Calculated properties

zirconium nitride (space group Fm-3m), O bound to the N vacancy
functional: RPBE on rescaled r²SCAN geometries
remark: not checked against measurements
log10 of the vacancies per host atom needed to trap half of the O (100 °C): -53.0
log10 of the vacancies per host atom needed to trap half of the O (400 °C): -29.7
log10 of the vacancies per host atom needed to trap half of the O (800 °C): -18.9